Computed values

NbPSe (P4/nmm) / DFT-LDA / density of states within about 0.2 eV of the Fermi energy 0.545 states/eV per atom
CaCoZn3 (Pm-3m), on the lattice of BaCoZn3 / DFT (PBEsol) / density of states within about 0.2 eV of the Fermi energy 0.470 states/eV per atom / largest on-site spin moment 0.000 μB